Computed values

According to GGA-PBEsol, perovskite-type BaZrO3 with 2 Al on the Zr sublattice and 1 vacancy on the O sublattice per 8 formula units (energetically lowest arrangement found, zero-stress geometry, Amm2 (No. 38)) (remark: not checked against measurements) has a lowest optical phonon frequency at q = 0 (39-atom cell, no non-analytic correction) of 48 cm^-1 and an ω_max(Γ) (optical modes, 39-atom cell, no LO-TO splitting) of 821 cm^-1.
At the GGA-PBEsol level, perovskite BaZrO3 with 2 substitutional Bi_Ba and 1 V_Ba in 8 formula units (lowest-energy config. found, stress = 0, SG P4mm) (remark: not checked against measurements) shows a lowest optical phonon frequency at q = 0 (39-atom cell, no non-analytic correction) of 48 cm^-1 and an ω_max(Γ) (optical modes, 39-atom cell, no LO-TO splitting) of 790 cm^-1.